At the LAK with a full core hole on r2SCAN geometries level, the O atom (of those within 4 Å) whose 1s level changes most at an O vacancy (charge 0) in amorphous mixed oxide of indium, gallium and zinc in the atomic proportions 1:1:4 (remark: such values missed their lab check; a learned potential made the glass; some sites may ionize in a larger cell; some sites include a lasting rearrangement of the glass) shows a shift of the centroid of the O K-edge absorption (relative to the same atom without the defect, mean over 16 sites) of -0.11 eV, a shift of the centroid of the O K-edge absorption (relative to the same atom without the defect, lowest of 16 sites) of -0.47 eV, a shift of the centroid of the O K-edge absorption (relative to the same atom without the defect, highest of 16 sites) of 0.21 eV, a scatter (1σ) of the shift of the centroid of the O K-edge absorption (over 16 sites) of 0.17 eV, a shift of the centroid of the O K-edge absorption (relative to the same atom without the defect, mean over the 4 sites where it's bonded to 1 Ga and 3 Zn) of -0.08 eV and a shift of the centroid of the O K-edge absorption (relative to the same atom without the defect, mean over the 4 sites where it's bonded to 4 Zn) of -0.12 eV. According to r2SCAN with half a core hole, the O atom (of those within 4 Å) whose 1s level changes most at an O vacancy (charge 0) in amorphous In-Zn oxide (In:Zn = 1:1) (remark: such values missed their lab check; a learned potential made the glass; some sites may ionize in a larger cell; some sites aren't minima in HSE06; some sites include a lasting rearrangement of the glass) has a shift of the centroid of the O K-edge absorption (relative to the same atom without the defect, mean over 15 sites) of -0.16 eV, a shift of the centroid of the O K-edge absorption (relative to the same atom without the defect, lowest of 15 sites) of -0.47 eV, a shift of the centroid of the O K-edge absorption (relative to the same atom without the defect, highest of 15 sites) of 0.32 eV, a scatter (1σ) of the shift of the centroid of the O K-edge absorption (over 15 sites) of 0.22 eV, a shift of the centroid of the O K-edge absorption (relative to the same atom without the defect, mean over the 5 sites where it's bonded to 2 In and 2 Zn) of -0.23 eV and a shift of the centroid of the O K-edge absorption (relative to the same atom without the defect, mean over the 5 sites where it's bonded to 1 In and 3 Zn) of -0.18 eV.